Calculated properties

When CaAgSb (F-43m) is calculated with PET-OMat-S (machine-learned potential), the frequency of the lowest Γ-point optical mode (negative values denote imaginary frequencies) is 112.3 cm^-1. We ran DFT (r2SCAN) on Ag3BiCd2O6 (C2/m, monoclinic) and found that its frequency of the lowest Γ-point optical mode (negative values denote imaginary frequencies) is 36.67 cm^-1. When Fe5Ga2Ni (I4/mmm, tetragonal) is calculated with hybrid DFT (HSE06), the frequency of the lowest Γ-point optical mode (negative values denote imaginary frequencies) is 95.08 cm^-1. We ran PET-MAD-S 1.6 (machine-learned potential) on Li2MgSe4Si (I-4, tetragonal) and found that its frequency of the lowest Γ-point optical mode (negative values denote imaginary frequencies) is 67.06 cm^-1. When LaPt4Zn (F-43m, cubic) is calculated with DFT (r2SCAN), the frequency of the lowest Γ-point optical mode (negative values denote imaginary frequencies) is 33.20 cm^-1. When BrMgPSe2 (C2/m, monoclinic) is calculated with DFT (PBEsol), the frequency of the lowest Γ-point optical mode (negative values denote imaginary frequencies) is 38.34 cm^-1. When MoO8SiY2 (I-4, tetragonal) is calculated with CHGNet 0.3.0+D3(BJ) (machine-learned potential), the frequency of the lowest Γ-point optical mode (negative values denote imaginary frequencies) is 100.5 cm^-1. When Cs2Pb2I2Cl3Br (Amm2) (+3.6% shear strain between [100] and [001]) is calculated with CAM-B3LYP, the frequency of the lowest Γ-point optical mode (negative values denote imaginary frequencies) is 10.44 cm^-1. When purple plague (Al2Au) (Fm-3m, cubic) is calculated with EAM (force field), the frequency of the lowest Γ-point optical mode (negative values denote imaginary frequencies) is 166.5 cm^-1. When Ir4Ni (R-3m, rhombohedral) (-3% biaxial strain parallel to (0001)) is calculated with DFT (PBEsol), the frequency of the lowest Γ-point optical mode (negative values denote imaginary frequencies) is 67.81 cm^-1. We ran PET-OMat-S (machine-learned potential) on ordered CGe3.5Si1.5 (P3m1, trigonal) and found that its frequency of the lowest Γ-point optical mode (negative values denote imaginary frequencies) is 43.65 cm^-1. When KLaO2 (R3m) is calculated with DFT (r2SCAN), the frequency of the lowest Γ-point optical mode (negative values denote imaginary frequencies) is 69.04 cm^-1. We ran CAM-B3LYP on BrCl3KNa2Tl (Pm, monoclinic) and found that its frequency of the lowest Γ-point optical mode (negative values denote imaginary frequencies) is 46.96 cm^-1. We ran DFT-LDA on SnTe (Pnma, orthorhombic) and found that its frequency of the lowest Γ-point optical mode (negative values denote imaginary frequencies) is 18.30 cm^-1. When NOP (Cc, monoclinic) (+3% biaxial strain parallel to (001)) is calculated with DFT (PBEsol), the frequency of the lowest Γ-point optical mode (negative values denote imaginary frequencies) is 192.8 cm^-1, the average lattice thermal conductivity at 300 K is 33.00 W/mK and the κ_l,avg (300 K, no isotope scattering) is 33.03 W/mK. When AlAs2B (R3m, rhombohedral) (P = 10 GPa) is calculated with CHGNet 0.3.0 (machine-learned potential), the frequency of the lowest Γ-point optical mode (negative values denote imaginary frequencies) is 15.40 cm^-1. We ran HSE06+D3 on O4Os (I-42m, tetragonal) (P = 4 GPa) and found that its frequency of the lowest Γ-point optical mode (negative values denote imaginary frequencies) is 138.7 cm^-1. When wurtzite-kesterite Ag2S4SnZn is calculated with PET-OMAD-S+D3(BJ) (machine-learned potential), the frequency of the lowest Γ-point optical mode (negative values denote imaginary frequencies) is 27.15 cm^-1. We ran DFT (r2SCAN) on Nb2TiSiC4 (P3m1) (+1.5% shear strain between [1-100] and [0001]) and found that its frequency of the lowest Γ-point optical mode (negative values denote imaginary frequencies) is 86.80 cm^-1. When LaLuSe3 (Pnma, orthorhombic) is calculated with DFT (r2SCAN), the frequency of the lowest Γ-point optical mode (negative values denote imaginary frequencies) is 27.22 cm^-1. When AgCNO (Cmcm, orthorhombic) (-2% biaxial strain parallel to (100)) is calculated with HSE06+D3 (remark: doubtful: it relaxed to a cell whose proportions differ from the given one's by over 8%), the frequency of the lowest Γ-point optical mode (negative values denote imaginary frequencies) is -25.88 cm^-1. We ran r2SCAN+D3(BJ) on NbSe4Ti (P2/m, monoclinic) (-1% biaxial strain parallel to (001)) and found that its frequency of the lowest Γ-point optical mode (negative values denote imaginary frequencies) is 110.3 cm^-1. We ran DFT (r2SCAN) on Ca2SSe2Sn (Imm2, orthorhombic) (+1.5% biaxial strain parallel to (001)) and found that its frequency of the lowest Γ-point optical mode (negative values denote imaginary frequencies) is -45.48 cm^-1, its mean clamped-ion dielectric constant is 8.680 and its direction-averaged n(0) is 2.946. We ran PET-OMat-S (machine-learned potential) on WNi6Zn (P4/mmm) and found that its frequency of the lowest Γ-point optical mode (negative values denote imaginary frequencies) is 127.6 cm^-1.